Relaxed structures from a DFT study of N on O's site next to a vacancy of Sc in Sc2O3 (Ia-3)

They can include metastable forms, forms that only their symmetry keeps from distorting, and reference structures, such as a clean host or a free molecule. Many lattices were held, and may come from another functional. Learned potentials proposed many of the starting structures, and made any amorphous part.

A supercell with the defect (1 N, 47 O and 31 Sc atoms, net moment 2 μB), relaxed in r2SCAN:
79
Lattice="0 9.8337 0 0 0 -9.8337 -9.8337 0 0" pbc="T T T"
Sc -0.084 0.089 -9.759
Sc -9.752 4.827 -9.758
Sc -2.569 7.101 -9.731
Sc -7.262 7.646 -9.729
O -6.317 1.277 -8.885
O -3.516 3.639 -8.884
O -8.406 6.165 -8.86
O -1.43 8.584 -8.861
O -0.952 1.422 -8.542
O -8.882 3.493 -8.542
O -6.201 3.967 -8.452
O -1.294 5.876 -8.535
O -4 6.323 -8.531
O -5.832 8.427 -8.53
O -8.541 8.874 -8.542
O -3.633 0.95 -8.45
Sc -4.917 2.459 -7.714
Sc 0 7.375 -7.739
Sc -2.801 4.925 -7.353
Sc -7.033 9.827 -7.353
Sc -2.125 0.007 -7.317
Sc -7.709 4.909 -7.318
Sc -0.001 2.458 -6.977
Sc -4.918 7.375 -6.955
O -8.541 0.929 -6.335
O -1.294 3.985 -6.335
O -6.218 5.851 -6.282
O -3.617 8.899 -6.282
O -5.858 1.386 -6.215
O -3.978 3.531 -6.213
O -8.913 6.326 -6.22
O -0.921 8.425 -6.221
O -1.384 1.299 -5.87
O -8.45 3.616 -5.871
O -3.539 6.211 -5.871
O -6.297 8.54 -5.871
Sc -7.384 2.125 -4.945
Sc -2.45 2.792 -4.944
Sc -4.922 4.934 -4.925
Sc -0.017 4.994 -4.864
Sc -9.817 9.757 -4.862
Sc -4.912 9.816 -4.926
Sc -7.448 7.018 -4.829
Sc -2.386 7.731 -4.831
O -3.558 1.313 -3.993
O -6.275 3.604 -3.992
O -1.522 6.107 -3.991
O -8.313 8.641 -3.984
O -8.417 5.645 -3.654
O -1.418 9.103 -3.653
O -8.873 1.436 -3.638
O -0.96 3.482 -3.638
O -5.818 6.299 -3.596
O -4.016 8.452 -3.596
O -6.192 0.946 -3.526
O -3.64 3.972 -3.523
Sc -4.916 2.459 -2.827
Sc -7.673 0.041 -2.574
Sc -2.157 4.881 -2.575
Sc -2.82 0.017 -2.491
Sc -7.015 4.899 -2.49
Sc -0.001 2.459 -2.127
Sc -4.917 7.375 -2.099
O -1.308 0.985 -1.364
O -8.527 3.934 -1.361
O -3.493 5.909 -1.355
O -6.343 8.84 -1.355
O -3.993 1.417 -1.278
O -5.842 3.5 -1.279
O -0.473 6.827 -1.21
N -9.489 7.782 -1.226
O -8.466 1.18 -0.948
O -1.369 3.736 -0.947
O -6.25 6.176 -0.913
O -3.583 8.572 -0.915
Sc -4.935 0.032 0
Sc -2.481 2.144 -0.006
Sc -7.354 2.772 -0.007
Sc -4.898 4.884 -0.001

A supercell with the defect (1 N, 47 O and 31 Sc atoms, net moment 2 μB), relaxed in HSE06:
79
Lattice="0 9.8337 0 0 0 -9.8337 -9.8337 0 0" pbc="T T T"
Sc -4.936 0.032 -9.831
Sc -0.085 0.092 -9.756
Sc -9.751 4.824 -9.754
Sc -4.897 4.884 -9.832
Sc -2.572 7.104 -9.727
Sc -7.259 7.644 -9.725
O -6.317 1.277 -8.881
O -3.517 3.638 -8.881
O -8.406 6.164 -8.857
O -1.43 8.585 -8.856
O -3.634 0.954 -8.452
O -0.956 1.422 -8.542
O -8.879 3.493 -8.543
O -6.2 3.962 -8.452
O -1.294 5.879 -8.535
O -3.998 6.32 -8.529
O -5.835 8.43 -8.528
O -8.541 8.87 -8.543
Sc -4.917 2.458 -7.712
Sc 0 7.375 -7.737
Sc -2.8 4.923 -7.352
Sc -7.034 9.827 -7.352
Sc -2.128 0.007 -7.317
Sc -7.706 4.909 -7.317
Sc 0 2.457 -6.978
Sc -4.917 7.375 -6.954
O -8.541 0.932 -6.334
O -1.294 3.981 -6.334
O -6.217 5.853 -6.28
O -3.617 8.897 -6.28
O -5.86 1.383 -6.215
O -3.975 3.532 -6.214
O -8.911 6.324 -6.222
O -0.922 8.427 -6.222
O -1.385 1.302 -5.877
O -8.449 3.613 -5.879
O -3.541 6.21 -5.874
O -6.295 8.539 -5.873
Sc -7.383 2.128 -4.946
Sc -2.451 2.789 -4.945
Sc -4.922 4.933 -4.925
Sc -0.015 4.991 -4.866
Sc -9.819 9.759 -4.864
Sc -4.912 9.817 -4.925
Sc -7.448 7.019 -4.829
Sc -2.386 7.731 -4.831
O -3.562 1.314 -3.99
O -6.272 3.602 -3.99
O -1.521 6.104 -3.991
O -8.314 8.644 -3.982
O -8.405 5.634 -3.667
O -1.43 9.114 -3.667
O -8.868 1.438 -3.639
O -0.964 3.48 -3.638
O -5.817 6.295 -3.593
O -4.017 8.455 -3.593
O -6.191 0.95 -3.529
O -3.641 3.967 -3.528
Sc -4.916 2.459 -2.826
Sc -7.67 0.044 -2.581
Sc -2.161 4.877 -2.582
Sc -2.821 0.018 -2.491
Sc -7.013 4.898 -2.491
Sc -0.001 2.459 -2.128
Sc -4.917 7.374 -2.099
O -1.309 0.987 -1.359
O -8.526 3.931 -1.358
O -3.487 5.912 -1.353
O -6.35 8.837 -1.353
O -3.993 1.413 -1.278
O -5.842 3.502 -1.278
O -0.473 6.837 -1.198
N -9.496 7.781 -1.218
O -8.47 1.18 -0.953
O -1.365 3.736 -0.952
O -6.244 6.177 -0.912
O -3.59 8.571 -0.912
Sc -2.482 2.144 -0.006
Sc -7.352 2.772 -0.006

A supercell with the defect (1 N, 47 O and 31 Sc atoms, net moment 2 μB), relaxed in PBEsol:
79
Lattice="0 9.8337 0 0 0 -9.8337 -9.8337 0 0" pbc="T T T"
Sc -0.077 0.09 -9.756
Sc -9.746 4.821 -9.754
Sc -2.584 7.101 -9.718
Sc -7.266 7.656 -9.726
O -6.316 1.28 -8.88
O -3.52 3.64 -8.883
O -8.41 6.167 -8.855
O -1.429 8.584 -8.854
O -3.634 0.954 -8.454
O -0.958 1.421 -8.539
O -8.881 3.496 -8.542
O -6.203 3.965 -8.456
O -1.296 5.88 -8.548
O -4.005 6.322 -8.529
O -5.832 8.434 -8.528
O -8.539 8.876 -8.518
Sc -4.919 2.458 -7.72
Sc -0.001 7.377 -7.744
Sc -2.807 4.922 -7.353
Sc -2.123 0.006 -7.318
Sc -7.716 4.91 -7.316
Sc -7.028 9.829 -7.348
Sc -0.003 2.456 -6.973
Sc -4.92 7.378 -6.949
O -8.54 0.937 -6.33
O -1.298 3.982 -6.335
O -6.222 5.853 -6.28
O -3.618 8.897 -6.279
O -5.858 1.385 -6.212
O -3.979 3.534 -6.217
O -8.918 6.32 -6.219
O -0.925 8.426 -6.218
O -1.385 1.3 -5.875
O -8.455 3.615 -5.876
O -3.543 6.209 -5.875
O -6.295 8.54 -5.872
Sc -2.453 2.792 -4.951
Sc -7.388 2.12 -4.944
Sc -4.927 4.933 -4.929
Sc -0.022 4.99 -4.865
Sc -9.819 9.758 -4.866
Sc -4.914 9.815 -4.925
Sc -7.451 7.009 -4.832
Sc -2.388 7.737 -4.83
O -3.565 1.312 -3.992
O -6.276 3.603 -3.992
O -1.525 6.104 -3.985
O -8.317 8.64 -3.994
O -8.41 5.631 -3.665
O -1.428 9.116 -3.664
O -8.875 1.431 -3.636
O -0.968 3.477 -3.641
O -5.819 6.295 -3.595
O -4.017 8.455 -3.593
O -6.2 0.945 -3.529
O -3.647 3.963 -3.534
Sc -4.923 2.453 -2.833
Sc -7.683 0.034 -2.576
Sc -2.171 4.864 -2.584
Sc -2.828 0.02 -2.491
Sc -7.006 4.899 -2.493
Sc -0.002 2.458 -2.12
Sc -4.918 7.377 -2.091
O -1.309 0.989 -1.358
O -8.526 3.933 -1.359
O -3.489 5.914 -1.351
O -6.338 8.841 -1.352
O -3.995 1.416 -1.279
O -5.841 3.503 -1.28
O -0.394 6.903 -1.211
N -9.43 7.866 -1.177
O -1.366 3.738 -0.952
O -8.466 1.185 -0.95
O -6.25 6.179 -0.913
O -3.586 8.575 -0.913
Sc -4.937 0.035 -0.001
Sc -2.483 2.139 -0.005
Sc -7.351 2.777 -0.009
Sc -4.903 4.883 -0.001

A supercell with the defect (1 N, 47 O and 31 Sc atoms, net moment 2 μB), relaxed in RPBE:
79
Lattice="0 9.8337 0 0 0 -9.8337 -9.8337 0 0" pbc="T T T"
Sc -0.079 0.088 -9.763
Sc -9.747 4.823 -9.761
Sc -2.576 7.103 -9.729
Sc -7.271 7.653 -9.736
O -6.328 1.274 -8.885
O -3.508 3.646 -8.887
O -8.401 6.163 -8.864
O -1.437 8.587 -8.863
O -0.952 1.432 -8.545
O -8.886 3.484 -8.547
O -1.29 5.877 -8.547
O -4.007 6.332 -8.534
O -5.829 8.422 -8.533
O -8.545 8.878 -8.525
O -3.637 0.949 -8.445
O -6.199 3.97 -8.446
Sc -4.919 2.458 -7.714
Sc -0.001 7.376 -7.742
Sc -2.799 4.927 -7.355
Sc -7.035 9.825 -7.351
Sc -2.128 0.008 -7.319
Sc -7.71 4.908 -7.317
Sc -0.002 2.456 -6.974
Sc -4.92 7.377 -6.953
O -8.548 0.923 -6.339
O -1.289 3.994 -6.344
O -6.215 5.847 -6.29
O -3.625 8.903 -6.29
O -5.856 1.392 -6.208
O -3.981 3.526 -6.212
O -8.918 6.331 -6.216
O -0.924 8.415 -6.215
O -1.394 1.297 -5.866
O -8.445 3.618 -5.867
O -3.526 6.209 -5.867
O -6.312 8.54 -5.864
Sc -7.388 2.119 -4.941
Sc -2.453 2.793 -4.946
Sc -4.924 4.934 -4.927
Sc -0.019 4.999 -4.859
Sc -9.821 9.749 -4.86
Sc -4.916 9.814 -4.923
Sc -7.454 7.016 -4.825
Sc -2.384 7.73 -4.824
O -3.553 1.309 -3.997
O -6.287 3.606 -3.997
O -1.512 6.119 -3.972
O -8.33 8.625 -3.977
O -8.883 1.435 -3.64
O -0.959 3.475 -3.644
O -8.434 5.657 -3.631
O -5.818 6.307 -3.601
O -4.017 8.443 -3.6
O -1.403 9.09 -3.629
O -6.197 0.935 -3.512
O -3.648 3.975 -3.517
Sc -4.922 2.454 -2.829
Sc -7.69 0.024 -2.566
Sc -2.16 4.877 -2.573
Sc -2.818 0.016 -2.489
Sc -7.016 4.903 -2.49
Sc -0.002 2.458 -2.128
Sc -4.918 7.376 -2.097
O -1.305 0.986 -1.372
O -8.531 3.936 -1.373
O -3.492 5.913 -1.361
O -6.336 8.841 -1.363
O -3.998 1.426 -1.275
O -5.838 3.494 -1.276
O -0.415 6.894 -1.263
N -9.432 7.853 -1.243
O -8.455 1.176 -0.943
O -1.377 3.746 -0.946
O -6.262 6.173 -0.913
O -3.573 8.581 -0.914
Sc -4.938 0.034 -0.003
Sc -2.48 2.146 -0.008
Sc -7.353 2.77 -0.011
Sc -4.9 4.883 -0.003
